DFT results

In3Y10Te3 (space group P-62m, hexagonal), neutral point defect Te(Y) (next to 3 In, 2 Te and 10 Y), cell size N_atoms = 32 by LDA => N(E) within ~0.4 eV of EF 0.890 states/eV per atom
Hf2V2C3N (space group Pmmm) by r²SCAN => N(E) within ~0.4 eV of EF 0.522 states/eV per atom
GaAu2Sr5 (space group Fmmm, orthorhombic), neutral point defect V(Sr) (4-fold site), cell size N_atoms = 32 by GGA-PBEsol (remark: doubtful: it relaxed to a cell whose proportions differ from the given one's by over 8%) => N(E) within ~0.4 eV of EF 0.744 states/eV per atom
InAg2Y5 (space group I4/mcm, tetragonal), point defect Hg(In), 1 out of 4 by HSE => N(E) within ~0.4 eV of EF 0.928 states/eV per atom
VHfS2Se2, atomically thin sheet by rVV10 => N(E) within ~0.4 eV of EF 0.513 states/eV per atom, near-EF spin polarization 76.91 %, maximum local spin moment 1.146 Bohr magnetons
UB2C (space group R-3m), S substituting for C, 1 in 6 by LDA => N(E) within ~0.4 eV of EF 1.104 states/eV per atom, near-EF spin polarization 21.13 %, total spin magnetic moment of the cell 6.606 Bohr magnetons, maximum local spin moment 1.125 Bohr magnetons
Sr3Zn3CdIn2Ga6 (space group C2) by r²SCAN => N(E) within ~0.4 eV of EF 0.308 states/eV per atom
A15 Mo3Ge by r²SCAN => N(E) within ~0.4 eV of EF 0.482 states/eV per atom
SnCo2Mn (space group Fm-3m, cubic) by GGA-PBEsol => N(E) within ~0.4 eV of EF 0.443 states/eV per atom, near-EF spin polarization 48.23 %, maximum local spin moment 3.132 Bohr magnetons, MCA energy (positive for easy-axis anisotropy) 0.000 meV per atom, magnetocrystalline anisotropy energy per unit volume (positive values favor an easy axis) 0.000 MJ/m³, orbital moment m_orb of the most strongly magnetic element 0.019 Bohr magnetons; vs expt.: ordered moment 3.6 μB (L2_1, for Mn)
CuPd2Pt6 (space group P-6m2, hexagonal), point defect Ga(Pt) (next to 3 Cu and 9 Pt), 16.7% Ga-doped by r²SCAN => N(E) within ~0.4 eV of EF 1.007 states/eV per atom
CsCl-type RuV, point defect Mo(Ru), 1 out of 16 by SOGGA11 => N(E) within ~0.4 eV of EF 1.398 states/eV per atom
Mo13Ti3 (space group Amm2, orthorhombic) by LDA => N(E) within ~0.4 eV of EF 0.635 states/eV per atom
tin arsenide (SnAs) (space group I4mm, tetragonal) by r²SCAN => N(E) within ~0.4 eV of EF 0.271 states/eV per atom
Ca3Co4Si4 (space group I-42m) by LDA => N(E) within ~0.4 eV of EF 0.542 states/eV per atom
Fe3Co2Ni5 (space group P3m1) by optB88-vdW => N(E) within ~0.4 eV of EF 1.302 states/eV per atom, near-EF spin polarization -33.46 %, maximum local spin moment 2.325 Bohr magnetons
NiLaP (space group P63/mmc, hexagonal) by GAM => N(E) within ~0.4 eV of EF 0.715 states/eV per atom
Y2PTe (space group R-3m) by HSE => N(E) within ~0.4 eV of EF 0.314 states/eV per atom
VMo2S4 (space group P-1), Ti substituting for V, 1 in 4 by HSE (remark: doubtful: the cells may differ in a second way, such as a distortion that only some of them made, so their differences needn't come from the stated change) => N(E) within ~0.4 eV of EF 0.014 states/eV per atom
Zn3IrHf4 (space group Pmmm, orthorhombic), neutral point defect Zn(Hf) (next to 8 Zn), cell size N_atoms = 32 by r²SCAN+SOC => N(E) within ~0.4 eV of EF 0.478 states/eV per atom
Ta2Si (space group I4/mcm), Pt substituting for Si, 1 in 8 by GGA-PBEsol => N(E) within ~0.4 eV of EF 0.592 states/eV per atom
HfTaN (space group P4/nmm), Nb substituting for Ta, 1 in 8 by GGA-PBEsol => N(E) within ~0.4 eV of EF 0.442 states/eV per atom
HfTiAsP (space group P-3m1), Ge substituting for As, 1 in 8 by HSE => N(E) within ~0.4 eV of EF 0.263 states/eV per atom
IrV3Zr2 (space group P63/mmc, hexagonal), neutral vanadium antisite on the Ir site, cell size N_atoms = 36 by v2-sregTM => N(E) within ~0.4 eV of EF 1.139 states/eV per atom
Co8NbTa2Ti (space group Pmm2, orthorhombic), neutral point defect Ti(Co) (site 4 of 4), cell size N_atoms = 24 by GGA-PBEsol => N(E) within ~0.4 eV of EF 1.317 states/eV per atom, total spin magnetic moment of the cell 0.001 Bohr magnetons, maximum local spin moment 0.000 Bohr magnetons
Y4Se3O2 (space group C2/m) by GGA-PBEsol => N(E) within ~0.4 eV of EF 0.318 states/eV per atom
Ga3Sc10Sb3 (space group P-62m, hexagonal), neutral point defect V(Sc) (next to 3 Ga, 3 Sb and 8 Sc), cell size N_atoms = 32 by r²SCAN => N(E) within ~0.4 eV of EF 0.686 states/eV per atom
In4N3As (space group Cm) by r²SCAN+SOC => N(E) within ~0.4 eV of EF 0.079 states/eV per atom
In4Ni2Sc3 (space group P-6, hexagonal) by rev-vdW-DF2 => N(E) within ~0.4 eV of EF 0.448 states/eV per atom
Ge8Si5C3 (space group Cm, monoclinic), point defect P(Si) (site 1 of 5), 1 out of 15 by LDA => N(E) within ~0.4 eV of EF 0.167 states/eV per atom
Nb2AlTiC4 (space group P-1, triclinic), neutral point defect V(C) (next to 1 Al, 3 Nb and 2 Ti), cell size N_atoms = 32 by r²SCAN => N(E) within ~0.4 eV of EF 0.249 states/eV per atom
Nb4Cu8Al3Ga (space group I4/mmm) by r²SCAN => N(E) within ~0.4 eV of EF 0.509 states/eV per atom, mixing energy relative to NbCu2Al and NbCu2Ga in the P4/mmm structure -0.511 meV per atom
Al4Cu5Ni (space group Cm, monoclinic), neutral point defect V(Al) (next to 2 Al, 8 Cu and 1 Ni), cell size N_atoms = 30 by HSE => N(E) within ~0.4 eV of EF 0.265 states/eV per atom